Calculated properties

compound & symmetry & case & functional & remark & result \\
\hline
CoNi3GeSi3 & Pm & - & GFN1-xTB (tight binding) & doubtful: it relaxed to a cell whose proportions differ from the given one's by over 8% & Hill shear modulus 41.77 GPa; Young's modulus (Voigt–Reuss–Hill average) 110.9 GPa \\
InGaPSb & Pm & - & DFT (PBEsol) & - & volume 26.8 Å³ per atom \\
CuCdCeO$_{4}$ & I4mm & +1% uniaxial strain along [110] & DFT (r2SCAN) & - & lattice parameter a 3.888 Å; lattice parameter c 11.66 Å; ρ 7.160 g/cm³; ⟨d$_{NN}$⟩ 2.124 Å; shortest Cu nearest-neighbour distance 1.948 Å; maximum first-shell bond length around copper 1.948 Å \\
Mg2Sn2STe3 & Pmmm & +4.5% biaxial strain in the (001) plane, other dimensions held & DFT (PBEsol) & - & DOS within ~0.2 eV of E$_{F}$ 0.084 states/eV per atom; energy relative to the unstrained structure 36.17 meV/atom; average in-plane normal stress (+ tensile, − compressive) 4.378 GPa \\
Mn$_{2}$CdO$_{4}$ & I4$_{1}$/a & - & LAK & not the ground state & magnetic moment per atom 1.14 μ_B/atom \\
Ta$_{2}$SbVO$_{10}$ & Pm & at 10 GPa & DFT (LDA) & - & volume 11.0 Å³ per atom \\
WTaZrN$_{3}$ & P3m1 & at 20 GPa & DFT (r2SCAN) & - & DOS within ~0.2 eV of E$_{F}$ 0.396 states/eV per atom \\
Sc3InN4 & C2/m & C2/m order with 38% unlike pairs & PET-MAD-S 1.6 (machine-learned potential) & - & volume 11.6 Å³ per atom \\